Calculated properties

formula, space group, system, functional, result
SrCo₂Ga₂, -, "(100) surface slab, roughly 10 angstroms thick", PBEsol, density of states within about 0.2 eV of the Fermi level 0.746 states/eV per atom; spin polarisation near the Fermi level -27.87 %; largest spin moment on one atom 1.115 μB
hexagonal Ti₃Ru₂Sn₃, P-62m, -, AM05, density of states within about 0.2 eV of the Fermi level 0.461 states/eV per atom
tetragonal V₄W₃Cr, P4/mmm, "(110) facet, t_film = 6.4 Å", PBEsol, density of states within about 0.2 eV of the Fermi level 1.125 states/eV per atom
TaRh2, Cmcm, "(001) surface, 9.7 Å film", r²SCAN+SOC, density of states within about 0.2 eV of the Fermi level 0.659 states/eV per atom